Computed values

* α-cristobalite SiO2(101) with 4.9 single silanols per nm², band of the torsion of OH bonded to Mo (mixed with the bend of OH bonded to Mo; the higher in wavenumber of 2 such; one mode per cell) at the reacting site after the step O-MoCl3(OH)* + H2O → O-MoCl2(OH)2* + HCl (earlier: MoCl5 binds at O-H and loses Cl as HCl, then H2O replaces the grafted group's Cl with OH, releasing HCl), 1.6 nm² cell: rev-vdW-DF2 (remark: such values missed their lab check in r2SCAN+rVV10; the product may have lower forms; less sure, as it couples to atoms that were held) harm. freq. 766 1/cm